Simulation summary

Crystal  Space group  Method  Formation energy [eV/atom]
K4IBr2Cl  Imma  r2SCAN+rVV10  -2.0
Al2GeLaPt  I4mm  r2SCAN  -1.0
Fe2I8NaTl  C2/m  r2SCAN+U+rVV10  -0.5
Pb2SbAt  R-3m  r2SCAN+rVV10  -0.3